Computed values

RuWTa2 [Fm-3m]
functional: Meep, on r2SCAN
wire-grid polarizer extinction ratio at 248 nm: 35.0 dB
WGP transmittance at 248 nm: 49 %

YIrH6 [P3221]
functional: DFT (r2SCAN)
volumetric mass density: 7.06 g/cm3
ΔE vs. competing phases: -45 meV atom⁻¹
cohesive energy of the solid: 3.69 eV per atom

Na2Ca2N [R-3m]
functional: DFT (r2SCAN)
magnetization M: 0.0 μ_B/atom

ZrAsTe [C2/m]
functional: DFT (r2SCAN)
volumetric mass density: 6.22 g/cm3
ΔE vs. competing phases: 271 meV atom⁻¹
cohesive energy of the solid: 4.36 eV per atom
electronic density of states at the Fermi level N(EF): 0.68 per eV per atom